Calculated properties

Task: estimate the HSE06 with spin-orbit coupling result for In4AsP3 (Amm2).
Answer: calculated band gap 1.1 eV